First-principles data

We ran r2SCAN and r2SCAN+rVV10 on 1T-platinum disulfide and found that its frequency of the highest polar LO mode is 328 cm^-1.
When the praseodymium thorium sulfide Pr₂ThS₅ (Pnma) is calculated with r2SCAN, the frequency of the highest polar LO mode is 342 cm^-1.
When Co(CH₄N₂S)₂(SCN)₂ (P1̄) is calculated with r2SCAN+rVV10 and HSE06, the frequency of the highest polar LO mode is 3553 cm^-1.
When the strontium manganese gallium oxide Sr₂MnGaO₅ (Ima2) is calculated with r2SCAN+U and HSE06, the frequency of the highest polar LO mode is 735 cm^-1.